rVV10 predicts that Mo4S3Te5 (Cm, No. 8) (uniaxial strain ε = -1.2% along [010]) has a mean atomic volume of 24 Å^3/atom.
PBEsol predicts that Al2NiTa (I4/mmm, No. 139) (pressurized to 6 GPa) has a ΔV/V of -3.506 %.